When orthorhombic Ba1 O3 (#41) is calculated with hybrid DFT (HSE06), the volume per atom is 17.0 A^3/atom.

When triclinic O3 Ta1 Zn1 (#2) is calculated with DFT (r2SCAN), the volume per atom is 13.7 A^3/atom.

We ran DFT (r2SCAN) on hexagonal Cd1 Ga1 Sm1 (#189) and found that its volume per atom is 22.9 A^3/atom.

When AcIr2Al2 (P4/nmm) is calculated with DFT (r2SCAN), the volume per atom is 19.7 A^3/atom.